Calculated properties

beta-Si3N4, Ge_Si-O_N pair, charge 0, spin 1/2, on the N site with 3 Si at a mean 1.73 Å, about Cs symmetry, nucleus: Si with 4 N at 1.71 to 1.76 Å, 2.78 Å from the atom with the most spin, mean of 2 alike
functional: r2SCAN on HSE06 geometries
remark: this charge is never the stable one
Voronoi atomic spin population ρ: 0.002 electrons

Si, Os_i, charge -1, spin 1/2, about D2d symmetry, nucleus: Os with 10 Si at 2.46 to 2.71 Å, part of the defect and with the most spin
functional: hybrid DFT (HSE06)
Voronoi atomic spin population ρ: 0.485 electrons
local s-channel spin population (PAW-sphere projection): 0.028 electrons
net p-electron spin within the atom's projector augmented-wave sphere: 0.003 electrons
integrated d spin density inside the atomic PAW sphere: 0.461 electrons
f-electron spin density integrated over the atomic PAW sphere: -0.001 electrons

alpha-Al2O3 [R-3c, no. 167], F_O, charge 0, spin 1/2, about C2 symmetry, nucleus: F with 2 Al at 1.78 Å, part of the defect, 2.5 Å from the atom with the most spin
functional: PBEsol on HSE06 geometries
remark: this charge is never the stable one
Voronoi atomic spin population ρ: 0.145 electrons

zinc-blende Si0.5Ge0.5 [F-43m, no. 216], Cu_Si, an ordered alloy, charge -2, spin 1/2, about Cs symmetry, nucleus: Si with 4 Ge at 2.40 to 2.41 Å, 6.12 Å from the atom with the most spin, mean of 2 alike
functional: PBEsol on HSE06 geometries
Voronoi atomic spin population ρ: 0.013 electrons

ZnO, Au_Zn, charge +2, spin 1/2, about Cs symmetry, nucleus: Au with 5 O at 2.01 to 2.31 Å, part of the defect, 2.31 Å from the atom with the most spin
functional: r2SCAN on HSE06 geometries
Voronoi atomic spin population ρ: 0.178 electrons

4H-SiC [P63mc], interstitial Si, 4H polytype, charge -1, spin 1/2, about C1 symmetry, nucleus: Si with 2 C at 1.79 to 1.85 Å and 3 Si at 2.04 to 2.48 Å, part of the defect and with the most spin
functional: PBEsol on HSE06 geometries
remark: this charge is never the stable one
Voronoi atomic spin population ρ: 0.325 electrons

monoclinic HfO2, La_Hf-H_i pair, charge -1, spin 1/2, about C1 symmetry, nucleus: Hf with 7 O at 2.07 to 2.27 Å, 3.15 Å from the atom with the most spin
functional: hybrid DFT (HSE06)
remark: this charge is never the stable one
Voronoi atomic spin population ρ: 0.186 electrons
local s-channel spin population (PAW-sphere projection): 0.001 electrons
net p-electron spin within the atom's projector augmented-wave sphere: 0.003 electrons
integrated d spin density inside the atomic PAW sphere: 0.155 electrons

HfSiO4 [I41/amd, no. 141], V_O-H_i pair, charge -2, spin 1/2, about C1 symmetry, nucleus: Si with 4 O at 1.58 to 1.64 Å, 3.23 Å from the atom with the most spin
functional: hybrid DFT (HSE06)
Voronoi atomic spin population ρ: 0.005 electrons
local s-channel spin population (PAW-sphere projection): 0.001 electrons
net p-electron spin within the atom's projector augmented-wave sphere: 0.002 electrons
integrated d spin density inside the atomic PAW sphere: 0.001 electrons

bixbyite In2O3 [Ia-3, no. 206], Ru_In, charge +2, spin 3/2, on the In site with 6 O at a mean 2.18 Å, about S6 symmetry, nucleus: Ru with 6 O at 1.96 to 1.97 Å, part of the defect and with the most spin
functional: PBEsol on HSE06 geometries
Voronoi atomic spin population ρ: 1.883 electrons

GaAs, H_i, charge 0, spin 1/2, about C3v symmetry, nucleus: Ga with 1 H at 1.68 Å and 3 As at 2.43 Å, 3.39 Å from the atom with the most spin
functional: PBEsol on HSE06 geometries
remark: this charge is never the stable one
Voronoi atomic spin population ρ: 0.106 electrons

α-quartz SiO2 [P3221, no. 154], Ga_Si-H_i pair, charge +1, spin 1/2, about C1 symmetry, nucleus: Si with 4 O at 1.60 to 1.64 Å, 3.86 Å from the atom with the most spin
functional: DD-PBE0 on HSE06 geometries
remark: HSE06, which gave the structure, may spread the hole too far
Voronoi atomic spin population ρ: 0.000 electrons

ordered Hf0.5Zr0.5O2 [Pc, no. 7], La_Hf, polar orthorhombic phase, Hf and Zr in alternate (001) planes, charge +1, spin 1, about C1 symmetry, nucleus: Hf with 7 O at 2.02 to 2.25 Å, 7.2 Å from the atom with the most spin
functional: PBEsol on HSE06 geometries
remark: a lower, rearranged state exists; the defect's images may have set the spin's place
Voronoi atomic spin population ρ: -0.008 electrons

Ge, V_Ge-V_Ge pair, at the measured lattice, charge -3, spin 1/2, about C1 symmetry, nucleus: Ge with 3 Ge at 2.49 to 2.53 Å, 4.28 Å from the atom with the most spin
functional: PBEsol on HSE06 geometries
remark: probably depends on the cell's size; sensitive to the k-mesh
Voronoi atomic spin population ρ: 0.022 electrons

Si2N2O [Cmc21, no. 36], V_N, charge +2, spin 1/2, about C1 symmetry, nucleus: Si with 1 O at 1.62 Å and 3 N at 1.71 to 1.75 Å, 2.91 Å from the atom with the most spin
functional: hybrid DFT (HSE06)
remark: this charge is never the stable one
Voronoi atomic spin population ρ: 0.006 electrons
local s-channel spin population (PAW-sphere projection): 0.001 electrons
net p-electron spin within the atom's projector augmented-wave sphere: 0.003 electrons
integrated d spin density inside the atomic PAW sphere: 0.001 electrons

rutile SnO2 [P42/mnm], Al on Sn's site, charge +1, spin 1, about C1 symmetry, nucleus: Sn with 6 O at 2.03 to 2.25 Å, 2.25 Å from the atom with the most spin, mean of 2 alike
functional: hybrid DFT (HSE06)
Voronoi atomic spin population ρ: -0.006 electrons
local s-channel spin population (PAW-sphere projection): -0.003 electrons
net p-electron spin within the atom's projector augmented-wave sphere: -0.005 electrons
integrated d spin density inside the atomic PAW sphere: -0.003 electrons
f-electron spin density integrated over the atomic PAW sphere: 0.001 electrons

beta-Ga2O3, C_O-V_O pair, charge +1, spin 1/2, on the O site with 3 Ga at a mean 1.91 Å and the O site with 4 Ga at a mean 2.01 Å, about Cs symmetry, nucleus: O with 4 Ga at 1.87 to 2.18 Å, 2.83 Å from the atom with the most spin, mean of 2 alike
functional: r2SCAN on HSE06 geometries
remark: this charge is never the stable one
Voronoi atomic spin population ρ: 0.017 electrons